Computed values

We ran RPBE ΔSCF on r2SCAN+rVV10 geometries on an N atom (bonded to 2 C and Hf, and to 2 Mo of the surface) of intact adsorbed Hf(NMe2)4 on Mo(110)-(2×1) with 0.5 ML of O in threefold hollow sites (coverage 0.89 per nm²) (remark: not checked against measurements; partly dissociated, with a bond stretched by over 18%; at best metastable, as a reacted form is lower) and found that its BE(N 1s) + Φ(adsorbate-free surface) − BE(N 1s, N bonded to 2 C and Hf in Hf(NMe2)4 gas) is 0.46 eV.
When a complex of interstitial H and the Si vacancy in β-Si<sub>3</sub>N<sub>4</sub> (charge -3, atom: N with 1 H at 1.03 Å and 2 Si at 1.68 Å, 1.0 Å from the defect) is calculated with r2SCAN ΔSCF (remark: such values missed their lab check), the N 1s core-level shift relative to the same site in the perfect crystal is -1.76 eV, the N 1s BE shift referenced to the mean over N sites in the pristine host is -2.07 eV, the N 1s BE shift due to initial-state effects, relative to the same lattice site in the pristine bulk is -2.00 eV and the screening contribution to the N 1s binding-energy shift with respect to the corresponding site in the pristine crystal is 0.24 eV.
We ran r2SCAN ΔSCF on r2SCAN+rVV10 geometries on an N atom (in C6H18N3Sn; bonded to 2 C and Sn, and to Hf of the surface) of the adsorbed product of the step O-H* + Sn(NMe2)4 → O-Sn(NMe2)3* + HNMe2 on hydroxylated monoclinic HfO2(001), with 7.6 bridging OH per nm² (coverage 0.95 per nm²) (remark: not checked against measurements; the product may have lower forms) and found that its N 1s core-level shift (CLS) referenced to N with 2 C and one Sn as bonded neighbors in the isolated Sn(NMe2)4 molecule is -0.16 eV, its N 1s BE shift (initial-state only, vs. N bound to 2 C and Sn in TDMASn gas) is 0.99 eV and its final-state (screening) part of the N 1s shift (relative to N bonded to 2 C and Sn in gaseous Sn(NMe2)4) is -1.15 eV.
When N on Ge's site next to Sn on Ge's site in diamond-cubic Ge (Fd-3m) (at the measured lattice, charge -1, atom: N with 2 Ge at 1.91 Å and 1 Sn at 2.14 Å, part of the defect) is calculated with r2SCAN ΔSCF (remark: such values missed their lab check; one k-point can split like atoms by about 0.3 eV), the N 1s binding energy minus that of nitrogen substituting for germanium in charge state -1 is -0.34 eV, the initial-state N 1s binding-energy shift with respect to the N_Ge defect with charge -1 is -0.30 eV and the core-hole screening contribution to the N 1s binding-energy shift with respect to substitutional N_Ge with charge -1 is -0.04 eV.
When an N atom (bonded to 2 C and Hf, and to Ga of the surface) of intact adsorbed HfCp(NMe2)3 on bare amorphous InGaZnO4 (coverage 0.86 per nm²) is calculated with PBEsol ΔSCF on r2SCAN+rVV10 geometries (remark: not checked against measurements; one small patch, and a learned potential made the glass), the ΔE<sub>B</sub>(N 1s) relative to N bound to one Hf and 2 C in gaseous (C5H5)Hf[N(CH3)2]3 is 1.08 eV.
We ran HSE06 ΔSCF on r2SCAN geometries on P on Al's site in wurtzite AlN (P63mc) (charge +2, atom: N with 1 P at 1.69 Å and 3 Al at 2.01 Å, 1.7 Å from the defect) (remark: such values missed their lab check) and found that its binding-energy shift of the N 1s photoemission peak from its position in the defect-free material is 2.49 eV.
When an N atom (in C4H12NSi; bonded to 2 C and Si; accepting an H bond from O) of reacted SiH2(NEt2)2 (split into C4H12NSi (on O) and C4H10N (on Si)) on dried amorphous SiO2, with strained, exposed Si and 1.4 free OH per nm² (coverage 0.69 per nm²) is calculated with r2SCAN ΔSCF on r2SCAN+rVV10 geometries (remark: not checked against measurements; one small patch, and a learned potential made the glass; the surface is metastable, as it has a lower form; other products may be lower), the core-level N 1s binding-energy shift (relative to N bonded to 2 C and Si in gaseous SiH2(NEt2)2) is 0.64 eV, the initial-state part of the N 1s shift (relative to N bonded to 2 C and Si in gaseous SiH2(NEt2)2) is 1.29 eV and the final-state (screening) part of the N 1s shift (relative to N bonded to 2 C and Si in gaseous SiH2(NEt2)2) is -0.65 eV.
We ran PBEsol ΔSCF on r2SCAN+rVV10 geometries on an N atom (in NH2; bonded to 2 H, and to 2 Ru of the surface) of the adsorbed product of the step NH3 → NH2* + H* (NH3 dissociates at a bond to H) on bare (0001)-oriented ruthenium surface (coverage 0.99 per nm²) (remark: not checked against measurements; the product may have lower forms) and found that its XPS chemical shift of N 1s vs. N bonded to 3 H in NH<sub>3</sub>(g) (adsorbate-free surface work function added) is -2.19 eV.